Simulation summary

Se + In system (two neutral atoms in free space), different orbitals for different spins, lowest state found by scalar-relativistic r²SCAN → ⟨S²⟩ value at R = 0.3 Å 0.75, ⟨S²⟩ value at R = 0.35 Å 0.75, ⟨S²⟩ value at R = 0.45 Å 3.75, ⟨S²⟩ value at R = 0.5 Å 0.82, ⟨S²⟩ value at R = 0.6 Å 3.75, ⟨S²⟩ value at R = 0.7 Å 0.76
interstitial O in amorphous InGaZnO<sub>4</sub> (cooling rate of 270 × 10¹² K/s), site with a peroxide configuration at q = 0, one O bonded to two Zn (1.91, 1.98 Å), the other to Ga (1.91 Å) and Zn (2.16 Å) by HSE06 (remark: a learned potential made the glass; not checked against measurements, and a related check on crystals missed; one site in one model) → transition level ε(0/2-) measured from the VBM 1.58 eV